Simulation summary

Compound & Space group & System & Method & Remark & Result \\
\hline
Zr5AgIn4 & #123 & (101)-oriented surface, 9.2-Å-thick slab & rev-vdW-DF2 & doubtful: it includes the strain energy of another functional's geometry & surface energy 1.73 J/m2 \\
CsNiI3 & #194 & (10-10)-oriented surface, 20.5-Å-thick slab & r²SCAN & not the ground state & valence band maximum below the vacuum level 4.92 eV \\
MnGaSn & #139 & (001)-oriented surface, 12.2-Å-thick slab & v2-sregTM & - & density of states N(E) averaged over approximately EF ± 0.2 eV 0.594 states/eV per atom; spin polarization around the Fermi energy 41.58 %; largest on-site spin moment 2.442 μB \\
potassium iododichloride & #15 & (001)-oriented surface, 17.3-Å-thick slab & GGA-PBEsol & - & valence band maximum below the vacuum level 6.35 eV \\
BaIr4In6 & I-42m & - & MS-PBEl & - & density of states N(E) averaged over approximately EF ± 0.4 eV 0.672 states/eV per atom \\
Ca3Cu2Ni2As4 & #164 & - & GGA-PBEsol & - & density of states N(E) averaged over approximately EF ± 0.4 eV 0.376 states/eV per atom \\
ZrTaSi & P4/nmm & (100) surface, 5.7 Å film & optB88-vdW & - & work function φ 4.24 eV \\
Ta3NbV2C6 & #156 & neutral C vacancy (site 6 of 6), 48-atom supercell, referenced to the pure elements & PET-OMAD-S (machine-learned potential) & - & formation energy E_f -0.36 eV \\
Al3N2As & #119 & Se atom occupying an As lattice site, -0.75% biaxial strain in the (001) plane (indexed on the ordered cell), 20% Se doping & optPBE-vdW & - & density of states N(E) averaged over approximately EF ± 0.4 eV 0.106 states/eV per atom \\
RbF2 & I4/mmm & Cl substituting for F, 1 in 16 & GGA-PBEsol & - & density of states N(E) averaged over approximately EF ± 0.4 eV 0.833 states/eV per atom \\
Hf3RuCu2 & P4/mmm & neutral Hf vacancy (next to 8 Cu), 24-atom cell & r²SCAN & - & average outward relaxation of the first-neighbor shell around the defect 0.089 angstrom; largest displacement of a host atom 0.181 angstrom \\
Hf4Ir3RhAs4 & #215 & - & GGA-PBEsol & - & transverse sound velocity vt of the polycrystalline aggregate 2.221 km/s; Debye temperature (elastic) 281.0 K \\
ZrRu2Si2 & I4/mmm & - & HISS & - & density of states N(E) averaged over approximately EF ± 0.2 eV 0.238 states/eV per atom \\
MgCd3SeTe3 & #25 & neutral Cd vacancy (site 2 of 3), 32-atom supercell & GGA-PBEsol & - & calculated largest spacing between adjacent energy levels near the Fermi level 1.020 eV; calculated HOMO-LUMO gap 0.000 eV \\
CrRhAs & #189 & (10-10)-oriented surface, 22.1-Å-thick slab & AM05 & not the ground state & density of states N(E) averaged over approximately EF ± 0.2 eV 0.791 states/eV per atom; spin polarization around the Fermi energy 39.03 %; largest on-site spin moment 3.661 μB \\
KCaBiI6 & #149 & - & GGA-PBEsol & - & bulk elastic modulus 10 GPa \\